Calculated properties

compound & symmetry & case & functional & remark & result \\
\hline
Al3GaN4 & Pm & - & r2SCAN & - & E_form -1.38 eV atom⁻¹ \\
KLi2YP2 & P-3m1 & - & r2SCAN+rVV10 & - & net magnetization 0.00 Bohr magnetons per atom \\
Co2ZnO4 & R3m & - & r2SCAN & the magnetic order is undecided & max. atomic moment 2.60 Bohr magnetons; magnetic polarization J 0.35 T; energy gain of the FM state over the most stable alternative spin configuration -1 meV per magnetic atom \\
SnGa3ZnN5 & P21 & temperature: 300 & Boltzmann equation in r2SCAN & - & average lattice thermal conductivity at 300 K (r2SCAN) 62.6 W m⁻¹ K⁻¹; minimum over directions of the lattice thermal conductivity κ_l at 300 K from r2SCAN Boltzmann transport 51.18 W m⁻¹ K⁻¹; ratio of κ_L in the most conductive direction to that in the least conductive at 300 K (Boltzmann transport, r²SCAN) 1.36; average phonon linewidth-to-frequency ratio at 300 K from the Boltzmann transport equation with r2SCAN 0.30 % \\
AlCr4 & R-3m & (11-20)-oriented surface & r2SCAN & - & γ_surf 2.41 J/m2 \\
Ga4GeSiTe2 & I-42m & - & r2SCAN+rVV10 & - & E_form -0.19 eV atom⁻¹ \\
Ta7Cu3O19 & P-1 & (-213)-oriented surface & r2SCAN+U & perhaps lowered by a distortion & γ_surf 1.18 J/m2 \\
CuBiO2 & C2/c & - & r2SCAN+U & - & compression modulus 31 GPa \\